formula; case; functional; remark; VBM of the upper half of the slab vs. vacuum [eV]; LUMO level of the upper half of the slab relative to vacuum [eV]
initially clean α-Al₂O₃(0001) surface after adsorption of 15.3 HCl molecules per nm²; 1.37 nm² cell; r2SCAN+rVV10; a rebuilt layer, which a real surface needn't reach; -7.89; -2.94
a rearranged form of bare β-Ga2O3(010), after replacing 10.2 O per nm² by S; 1.37 nm² cell; r2SCAN+rVV10; a rebuilt layer, which a real surface needn't reach; -6.74; -3.89
initially bare Si0.5Ge0.5(100), with buckled dimers (p(2×2)), after adsorbing 4.9 HCl per nm²; 1.23 nm² cell; r2SCAN+rVV10; "a rebuilt layer, which a real surface needn't reach; one random arrangement of the alloy; this method missed its lab check on level shifts"; -5.66; -4.11
initially bare amorphous InGaZnO4, after adsorbing 15.5 H per nm²; 1.16 nm² cell; r2SCAN+rVV10; "a rebuilt layer, which a real surface needn't reach; electrons probably enter the slab's conduction band, so it's sensitive to the cell and method; one patch of a glass that a learned potential made"; -4.48; -4.08
clean (100) surface of MgO following HBr adsorption to a coverage of 2.8 molecules/nm²; 1.41 nm² cell; HSE06//r2SCAN+rVV10; a rebuilt layer, which a real surface needn't reach; -7.27; -2.29
HCl-adsorbed hydroxylated hexagonal La₂O₃(0001) (6.7 HCl nm⁻², rearranged OH termination); 1.20 nm² cell; r2SCAN+rVV10; a rebuilt layer, which a real surface needn't reach; -6.82; -2.36
rutile SnO₂(110) fluorinated to 4.7 terminal and 4.7 bridging F/nm² and then modified by replacing 2.3 O/nm² at 2 F per O removed; 1.29 nm² cell; r2SCAN+rVV10; "a rebuilt layer, which a real surface needn't reach; sensitive to the slab's thickness"; -9.96; -8.14
initially bare monoclinic HfO2(-111), after replacing 1.5 O per nm² by S; 1.31 nm² cell; r2SCAN+rVV10; -; -7.21; -2.90
HF-adsorbed fluorinated w-ZnO(101̄0) (rearranged, with surface F, 6.0 HF/nm²); 1.34 nm² cell; r2SCAN+rVV10; a rebuilt layer, which a real surface needn't reach; -7.29; -5.16
hydroxylated bixbyite In2O3(111), with 3.4 bridging OH per nm², after replacing 0.6 OH per nm² by F; 1.78 nm² cell; HSE06//r2SCAN+rVV10; -; -6.68; -3.95
4H-SiC(0001), with one OH on each top Si atom, after replacing 3.1 OH per nm² by F; 0.98 nm² cell; HSE06//r2SCAN+rVV10; "on the hexagonally stacked one of this polytype's two terraces; r2SCAN+rVV10 missed its lab check on level shifts; the starting surface has a lower form"; -6.95; -3.43
clean (110) surface of GaAs following HF adsorption to a coverage of 4.4 molecules/nm²; 1.35 nm² cell; HSE06//r2SCAN+rVV10; r2SCAN+rVV10 missed its lab check on level shifts; -6.47; -4.48